| Crystal | Space group | System | Functional | Remark | Calculated minimum direct band gap [eV] |
|---|---|---|---|---|---|
| PH2F3 | Cmcm, #63 | at 2 GPa | rVV10 | - | 6.166 |
| BrCl | Cmcm, #63 | +1% biaxial strain in the (100) plane, other dimensions held | rVV10 | doubtful: it relaxed to a cell whose proportions differ from the given one's by over 8% | 1.555 |